Compound	Space group	System	Method	E − E(R3m order, 0% unlike pairs) [meV/atom]
ordered Cd$_{0.2}$Hg$_{0.4}$Zn$_{0.4}$Se	No. 160	R3m site ordering, fraction of unlike pairs = 25%	Stillinger-Weber (force field)	-0.174